Calculated properties

GGA-PBEsol gives In4P2SbAs (Pmm2) (2 + 2 superlattice) a mass per unit volume of 5.274 g/cm^3, a mean distance to the closest neighbouring atom of 2.607 angstrom, a cell length a of 4.303 angstrom, a b lattice parameter of 17.24 angstrom, a c-axis length of 6.094 angstrom and an average distance between As and its 4 nearest neighbours of 2.632 angstrom.

PBE+D3 predicts that a 2D form of BiSbSTe₂ (bilayer, parallel stacking, Te over S) (remark: doubtful) has a CBM depth below vacuum of 4.37 eV.